[DFT (r2SCAN)] a regular Ga atom (as a self-trapping site) near the interface of amorphous HfO2 on amorphous InGaZnO4, 6.4 Å into the amorphous InGaZnO4 from interface 1, at a site bonded to 4 O, Fermi level at the VBM of amorphous InGaZnO4 (remark: one site in one model; not checked against measurements): formation energy from the neutral site as built (charge 0) = 0.00 eV
[hybrid DFT (HSE06)] regular Si-Si bond near the interface of SiO2 on Si(001) under 1.5% biaxial tension, 1.6 Å into the Si from interface 1, at a site bonded to 1 O + 3 Si, Fermi level at the VBM of Si (remark: one site in one model; not checked against measurements): formation energy from the neutral site as built (charge 0) = 0.00 eV
[DFT (r2SCAN)] regular Ga atom (as a self-trapping site) near the interface of amorphous SiO2 on amorphous InGaZnO4 (model 2), 4.2 Å into the amorphous InGaZnO4 from interface 1, at a site bonded to 4 O, Fermi level at the VBM of amorphous InGaZnO4 (remark: one site in one model; not checked against measurements): formation energy from the neutral site as built (charge 0) = 0.00 eV
[DFT (r2SCAN)] regular Si atom (as a self-trapping site) near the interface of monoclinic HfO2(001) on amorphous SiO2, 0.6 Å into the amorphous SiO2 from interface 1, at a site bonded to 4 O, Fermi level at the VBM of monoclinic HfO2 (remark: one site in one model; not checked against measurements): formation energy from the neutral site as built (charge 0) = 0.00 eV